We ran rev-vdW-DF2 on the band of the O-H stretch of hydrogen-bonded OH bonded to Si (the highest in wavenumber of 3 such; one mode per cell) at the reacting site before the step O-H* + (O)2Hf(NEtMe)2* → (O)3Hf(NEtMe)* + HNEtMe (earlier: Hf(NEtMe)4 binds at O-H and loses NEtMe as HNEtMe, then the grafted group loses NEtMe as HNEtMe to another O-H) on amorphous SiO2 slab bearing 4.1 OH per square nanometer of surface (supercell cross-section 1.5 nm²) (remark: one small patch, and a learned potential made the glass) and found that its average length of the stretching bonds is 0.982 angstrom.